Simulation summary

r²SCAN+rVV10 gives the etch step (*Si)(*SiH)2SiH + HBr(g) → (*Si)(*SiH)2SiBr + H2(g) (HBr replacing H) on Si(110), with one H on each top Si atom (1.25 nm² cell) a Si-Br distance at the transition state (a bond that the reaction forms) of 2.77 Å, a H-H distance at the transition state (a bond that the reaction forms) of 0.86 Å, a scissile Br–H bond length in the transition structure of 1.94 Å, a scissile Si–H bond length in the transition structure of 1.78 Å and a lower bound on the magnitude of the TS imaginary frequency of 631 cm^-1.
r²SCAN+rVV10 predicts that the etch step (*O)SiF3 + HBr(g) → *OH + SiBrF3(g) (HBr breaking the last Si-O back bond; once the site has reacted with 1 HF) on SiO2(0001) (α-quartz, 9.7 geminal SiOH/nm²) (1.44 nm² surface cell) has a Si-Br distance at the transition state (a bond that the reaction forms) of 2.70 Å, a O-H distance at the transition state (a bond that the reaction forms) of 1.01 Å, a scissile Br–H bond length in the transition structure of 2.18 Å and a scissile Si–O bond length in the transition structure of 1.76 Å.